Calculated properties

At the r2SCAN-D4//ωB97X-D3(BJ) level, the gas-phase dissociative electron attachment e⁻ + InMe2(GeH3) → InMe(GeH3) + CH3⁻ (remark: not checked against measurements) shows a thermochemical threshold energy at 0 K of 2.52 eV. According to B2GP-PLYP-D3(BJ)//ωB97X-D3(BJ), the gas-phase dissociative ionization e⁻ + GeCl3(Me-amd) → GeCl2(Me-amd) + Cl⁺ + 2 e⁻ (Me-amd: N,N'-dimethylacetamidinato) (remark: not checked against measurements) has a thermochemical threshold energy at 0 K of 16.65 eV. At the ωB97M-V//ωB97X-D3(BJ) level, the gas-phase ionizing electron–PbI₃ collision yielding I + PbI₂⁺ + 2e with the ion in a rearranged structure (remark: not checked against measurements) shows a thermochemical threshold energy at 0 K of 9.13 eV. According to r2SCAN-D4//ωB97X-D3(BJ), the gas-phase ion-pair dissociation e⁻ + AuBr₂ → AuBr⁺ + Br⁻ + e⁻ (remark: not checked against measurements) has a thermochemical threshold energy at 0 K of 9.13 eV. At the r2SCAN-D4//ωB97X-D3(BJ) level, the gas-phase ion-pair formation e⁻ + AlH2Et → AlHEt⁺ + H⁻ + e⁻ (remark: not checked against measurements) shows a thermochemical threshold energy at 0 K of 9.40 eV. At the PBE0-D3(BJ)//ωB97X-D3(BJ) level, the gas-phase DEA reaction YCl₃ + e⁻ → YCl₂⁻ + Cl (remark: not checked against measurements) shows a thermochemical threshold energy at 0 K of 3.88 eV. At the ωB97M-V//ωB97X-D3(BJ) level, the electron-induced cleavage of a free ReO₂(OH) molecule into neutral ReO₂, the OH⁺ fragment ion and 2 outgoing electrons (remark: not checked against measurements) shows a thermochemical threshold energy at 0 K of 18.22 eV. According to PBE0-D3(BJ)//ωB97X-D3(BJ), the gas-phase DEA pathway from ReO₃(OH) to the fragment anion OH⁻ and its neutral counterpart ReO₃ (remark: not checked against measurements) has a thermochemical threshold energy at 0 K of 2.99 eV. According to PBE0-D3(BJ)//ωB97X-D3(BJ), the gas-phase dissociative ionization e⁻ + SiH(vinyl) → SiH⁺ + C2H3 + 2 e⁻ (remark: not checked against measurements) has a thermochemical threshold energy at 0 K of 11.60 eV. At the ωB97M-V//ωB97X-D3(BJ) level, dissociative electron capture by gaseous Ru(C₂H₄)(CO)₂ to form the Ru(C₂H₄)(CO)⁻ anion and neutral CO (remark: not checked against measurements) shows a thermochemical threshold energy at 0 K of 0.62 eV. According to ωB97M-V//ωB97X-D3(BJ), the reaction B(SiH₃)Cl₂(g) + e⁻ → B(SiH₃)Cl(g) + Cl⁻(g) (remark: not checked against measurements) has a thermochemical threshold energy at 0 K of 1.54 eV. At the PBE0-D3(BJ)//ωB97X-D3(BJ) level, the polar dissociation of an isolated TaCl₅(C₂H₄) molecule to TaCl₅⁻ and C₂H₄⁺ by electron impact (remark: not checked against measurements) shows a thermochemical threshold energy at 0 K of 8.02 eV. According to B2GP-PLYP-D3(BJ)//ωB97X-D3(BJ), the gas-phase ion-pair formation e⁻ + BMe2 → BMe⁺ + CH3⁻ + e⁻ (remark: not checked against measurements) has a thermochemical threshold energy at 0 K of 11.88 eV. At the B2GP-PLYP-D3(BJ)//ωB97X-D3(BJ) level, the gas-phase dissociative electron attachment e⁻ + CH2=C=O → CH2C⁻ + O (parent molecule: ketene) (remark: not checked against measurements) shows a thermochemical threshold energy at 0 K of 6.82 eV. According to PBE0-D3(BJ)//ωB97X-D3(BJ), the reaction ReOF₂(g) + e⁻ → ReF₂(g) + O⁻(g) (remark: not checked against measurements) has a thermochemical threshold energy at 0 K of 5.19 eV. At the r2SCAN-D4//ωB97X-D3(BJ) level, the gas-phase dissociative ionization e⁻ + Ru(NMe2)2 → Ru(NMe2) + NMe2⁺ + 2 e⁻ (remark: not checked against measurements; a ground state's spin is unsure; the ion is taken intact, though it has a lower isomer) shows a thermochemical threshold energy at 0 K of 11.53 eV. At the ωB97M-V//ωB97X-D3(BJ) level, the gas-phase dissociative ionization e⁻ + MoF5(NHtBu) → MoF4(NHtBu)⁺ + F + 2 e⁻ (remark: not checked against measurements) shows a thermochemical threshold energy at 0 K of 11.91 eV. According to B2GP-PLYP-D3(BJ)//ωB97X-D3(BJ), the gas-phase dissociative ionization e⁻ + Hf(NCO)4 → Hf(NCO)3 + NCO⁺ + 2 e⁻ (remark: not checked against measurements) has a thermochemical threshold energy at 0 K of 17.44 eV. According to r2SCAN-D4//ωB97X-D3(BJ), the gas-phase dissociative ionization e⁻ + OMCTS → C7H21O4Si4⁺ (SMILES C[Si]1O[Si](C)(C)O[Si](C)(C)O[Si](C)(C)O1) + CH3 + 2 e⁻ (parent molecule: octamethylcyclotetrasiloxane) (remark: not checked against measurements) has a thermochemical threshold energy at 0 K of 9.41 eV. At the PBE0-D3(BJ)//ωB97X-D3(BJ) level, the reaction GeClI₃(g) + e⁻ → GeClI₂⁺(g) + I(g) + 2e⁻ (remark: not checked against measurements) shows a thermochemical threshold energy at 0 K of 10.23 eV. According to r2SCAN-D4//ωB97X-D3(BJ), the gas-phase dissociative ionization e⁻ + SiH3(NSi2H6) → SiH2(NSi2H6)⁺ + H + 2 e⁻ (remark: not checked against measurements) has a thermochemical threshold energy at 0 K of 10.46 eV. At the PBE0-D3(BJ)//ωB97X-D3(BJ) level, the gas-phase dissociative ionization e⁻ + As2H4 → AsH2⁺ + AsH2 + 2 e⁻ (parent molecule: diarsane) shows a thermochemical threshold energy at 0 K of 11.57 eV. At the r2SCAN-D4//ωB97X-D3(BJ) level, the gas-phase dissociative electron attachment e⁻ + Ni(C2Me2)(CO)2 → Ni(C2Me2)(CO)⁻ + CO (C2Me2: 2-butyne) (remark: not checked against measurements; the double hybrid and the other functionals disagree) shows a thermochemical threshold energy at 0 K of 1.22 eV. According to ωB97M-V//ωB97X-D3(BJ), the dipolar dissociation (DD) channel e⁻ + Hf(SH)₃ → [SH]⁻ + [Hf(SH)₂]⁺ + e⁻ (gas phase) (remark: not checked against measurements) has a thermochemical threshold energy at 0 K of 8.76 eV. According to CCSD(T)//ωB97X-D3(BJ), the gas-phase dissociative ionization e⁻ + HfCl(OMe)2 → HfCl(OMe) + OCH3⁺ (rearranged) + 2 e⁻ (remark: not checked against measurements; the spin-orbit correction may lower a closed shell slightly too much) has a thermochemical threshold energy at 0 K of 12.14 eV. According to PBE0-D3(BJ)//ωB97X-D3(BJ), dissociative electron ionisation of an isolated AsH₃ molecule giving neutral AsH₂, H⁺ and 2 outgoing electrons has a thermochemical threshold energy at 0 K of 16.67 eV. According to ωB97M-V//ωB97X-D3(BJ), the gas-phase dissociative ionization e⁻ + SiCpMe2 → SiCpMe⁺ + CH3 + 2 e⁻ (remark: not checked against measurements) has a thermochemical threshold energy at 0 K of 9.14 eV. At the PBE0-D3(BJ)//ωB97X-D3(BJ) level, the ZrF(OH)₂⁺ + OH + 2e⁻ channel in electron ionization of gas-phase ZrF(OH)₃ (remark: not checked against measurements) shows a thermochemical threshold energy at 0 K of 12.08 eV. At the PBE0-D3(BJ)//ωB97X-D3(BJ) level, dissociative electron ionisation of an isolated CaCl₂ molecule giving neutral CaCl, Cl⁺ and 2 outgoing electrons (remark: not checked against measurements) shows a thermochemical threshold energy at 0 K of 17.82 eV. According to CCSD(T)//ωB97X-D3(BJ), the polar dissociation of an isolated Te(SiH₃)Cl molecule to TeCl⁻ and SiH₃⁺ by electron impact (remark: not checked against measurements) has a thermochemical threshold energy at 0 K of 8.25 eV. At the PBE0-D3(BJ)//ωB97X-D3(BJ) level, the gas-phase dissociative electron attachment e⁻ + ZrCl2(NEtMe) → ZrCl2⁻ + NEtMe (remark: not checked against measurements) shows a thermochemical threshold energy at 0 K of 2.73 eV. According to r2SCAN-D4//ωB97X-D3(BJ), the gas-phase dissociative ionization e⁻ + dmbd → CH3CCH2⁺ + CH3CCH2 + 2 e⁻ (parent molecule: 2,3-dimethyl-1,3-butadiene) has a thermochemical threshold energy at 0 K of 11.76 eV.